Calculated properties

Within DFT (PBEsol), the neutral sulfur vacancy (next to 2 Cu) in HfCu2Ba2S5 (C2/m) (30-site supercell) is found to have a largest single-site spin moment (m_max) of 0.002 μ_B. Within r2SCAN meta-GGA, MgMnTeO6 (P312) (remark: not the ground state) is found to have a largest single-site spin moment (m_max) of 2.611 μ_B.